DFT results

| formula | space group | method | result |
|---|---|---|---|
| Ag2Al2GeS6 | C2/m, monoclinic | DFT (r2SCAN) | conduction-band effective mass at 17° from the a axis 0.51 m₀; electron effective mass along b 0.68 m₀; electron mass 17° off the ab-plane normal 1.7 m₀ |
| alpha-MnMoO4 | - | r2SCAN+U | electron effective mass along b 2.9 m₀; electron effective mass at 7° from [10−1] 4.4 m₀; electron effective mass at 16° from [101] 37 m₀ |
| Na2UO2Se2 | C2/m, monoclinic | DFT (r2SCAN) | electron effective mass along b 3.9 m₀ |
| Ba2InAlTe5 | Cmc21, orthorhombic | r2SCAN+rVV10 | conduction-band effective mass along c 0.57 m₀; effective electron mass in the a direction 0.64 m₀; electron effective mass along b 2.6 m₀ |